Computed values

- Ru2YLaSi2 (#99), zirconium substitutional on yttrium, substituted fraction x = 1/4: r2SCAN meta-GGA electronic density of states near the Fermi level (within about 0.4 eV) 0.600 states/eV per atom
- AgPt2Ge (#12): r2SCAN meta-GGA cell length a 8.355 Å, cell length b 8.044 Å, unit cell dimension c 5.619 Å, ρ 14.74 g/cc, average distance from each atom to its closest neighbor 2.514 Å, average distance from Ag to its 13 nearest neighbors 2.907 Å
- RuB (ruthenium monoboride) (#194), (10-10) facet, 9.8 Å thin film: HSE12s (remark: doubtful: it includes the strain energy of another functional's geometry) specific surface energy 2.39 J m-2
- Ba2MgAu4Si3 (P-4m2), neutral N interstitial, 40-atom cell: r2SCAN+SOC electronic density of states near the Fermi level (within about 0.4 eV) 0.360 states/eV per atom
- MnCu2Zn6 (C2/m), (010) surface, 5.7 Å film: DFT (PBEsol) (remark: not the ground state) specific surface energy 1.41 J m-2
- NbTlBa2O6 (#148), neutral thallium-on-barium antisite, supercell size: 30 atoms: HSE06 hybrid DFT calculated width of the largest electronic gap close to E_F 1.146 eV, calculated highest occupied to lowest unoccupied eigenvalue gap 0.739 eV, cell spin magnetic moment 1 Bohr magnetons, largest atomic spin magnetic moment 0.329 Bohr magnetons
- FeRu5Sc6 (#12), osmium substitutional on ruthenium (site 1 of 3), substituted fraction x = 1/10: r2SCAN meta-GGA electronic density of states near the Fermi level (within about 0.4 eV) 0.674 states/eV per atom, spin polarization around the Fermi energy -15.69 %, largest atomic spin magnetic moment 2.802 Bohr magnetons
- SnRb2Br5Cl (#107): PET-OMat-S+D3(BJ) (machine-learned potential) volume 33.4 Å³/atom